Computed values

- In<sub>2</sub>C<sub>3</sub>O<sub>9</sub> [R-3c]: DFT-HSE06 net spin moment 0.00 μB/atom
- Au<sub>3</sub>Ag<sub>20</sub>Ba<sub>4</sub>Cs<sub>2</sub> [R3m]: r²SCAN+rVV10 net spin moment 0.00 μB/atom
- Pd<sub>5</sub>MgSi [P4/mmm]: DFT-r2SCAN net spin moment 0.00 μB/atom
- yttrium oxynitrate [C2/m]: HSE06+D3 net spin moment 0.00 μB/atom
- TiBi<sub>12</sub>O<sub>20</sub> [I23]: DFT-r2SCAN net spin moment 0.00 μB/atom
- TaTi<sub>3</sub>C<sub>4</sub> [I4/mmm]: DFT-r2SCAN net spin moment 0.00 μB/atom
- TaTiN<sub>2</sub> [P6<sub>3</sub>/mmc]: DFT-r2SCAN (remark: the magnetic order is undecided) net spin moment 0.11 μB/atom
- Co<sub>4</sub>Mn<sub>2</sub>TaHfSb<sub>4</sub> [I-4]: DFT-r2SCAN net spin moment 0.58 μB/atom
- Co<sub>4</sub>GeB [Pnma]: DFT-r2SCAN (remark: the magnetic order is undecided) net spin moment 0.00 μB/atom
- YNaK<sub>2</sub>F<sub>6</sub> [P2<sub>1</sub>/c]: r²SCAN+rVV10 net spin moment 0.00 μB/atom
- Bi<sub>2</sub>Hg<sub>2</sub>Pt<sub>3</sub> [R-3m]: r²SCAN+rVV10 net spin moment 0.00 μB/atom
- Ba2LaSc4In3O2 [I4/mmm]: DFT-r2SCAN net spin moment 0.00 μB/atom
- Sc<sub>7</sub>Te<sub>10</sub> [P2<sub>1</sub>/m]: r²SCAN+rVV10 net spin moment 0.00 μB/atom
- samarium oxycarbonate [Cmcm]: DFT-r2SCAN (remark: 4f moments left out) net spin moment 0.00 μB/atom
- MoRu [P-3m1]: DFT-r2SCAN net spin moment 0.00 μB/atom
- Re<sub>5</sub>W<sub>3</sub>Zr<sub>4</sub> [R-3m]: DFT-PBEsol net spin moment 0.00 μB/atom
- TlZr<sub>5</sub>C<sub>4</sub>Sb [R3m]: DFT-r2SCAN net spin moment 0.00 μB/atom
- BeZnPo2 [I-42d]: DFT-r2SCAN net spin moment 0.00 μB/atom
- RuRh4Pd2 [R-3m]: DFT-PBEsol net spin moment 0.00 μB/atom
- TaMo2N4 [P63/mmc]: DFT-r2SCAN net spin moment 0.00 μB/atom
- Hf<sub>4</sub>Ge<sub>5</sub>Se<sub>5</sub> [I4/mmm]: r²SCAN+rVV10 net spin moment 0.00 μB/atom
- BiRu<sub>2</sub>Fe [Fm-3m]: DFT-r2SCAN net spin moment 1.20 μB/atom
- Mo<sub>3</sub>HSF<sub>23</sub> [P4<sub>2</sub>mc]: optB86b-vdW net spin moment 0.00 μB/atom
- AlBeMgCuS<sub>4</sub> [P2<sub>1</sub>]: DFT-r2SCAN net spin moment 0.00 μB/atom
- Zr<sub>3</sub>CrSc<sub>2</sub>N<sub>6</sub> [P2/m]: DFT-r2SCAN net spin moment 0.00 μB/atom
- W<sub>3</sub>CuY<sub>4</sub>Ba<sub>8</sub>O<sub>24</sub> [I4/mmm]: r²SCAN+U net spin moment 0.00 μB/atom
- ScIrO3 [R-3]: DFT-r2SCAN net spin moment 0.00 μB/atom
- Sn<sub>4</sub>Cs<sub>4</sub>Ge<sub>5</sub> [I4mm]: r²SCAN+rVV10 net spin moment 0.00 μB/atom
- CsRbGdLuO4 [P2/m]: r²SCAN+rVV10 net spin moment 0.00 μB/atom
- GaLaN<sub>2</sub> [P4/nmm]: DFT-r2SCAN net spin moment 0.00 μB/atom
- YSiBO<sub>5</sub> [P3<sub>1</sub>21]: DFT-r2SCAN net spin moment 0.00 μB/atom
- CaEu2Zn [P4/mmm]: DFT-r2SCAN net spin moment 0.00 μB/atom